Within r2SCAN meta-GGA, OsInO4 (P21/c) (remark: doubtful: the cells may be in different spin or electronic states, so their differences needn't come from the stated change) is found to have a density of states within about 0.4 eV of the Fermi level of 0.294 states/eV per atom and a highest zone-centre vibration of the computed cell of 735.0 cm⁻¹.
Within HISS, FrNa2TaO4 (I-42m, no. 121) is found to have a calculated band gap of 5.64 eV.
Fe3PdO (Pm-3m) (on the lattice of Fe3PdN) was studied in HSE12, where its calculated band gap equals 0.00 eV.
Na3TeO4Cl (P-43m, no. 215) was studied in DD-r²SCANH, where its calculated band gap equals 6.48 eV.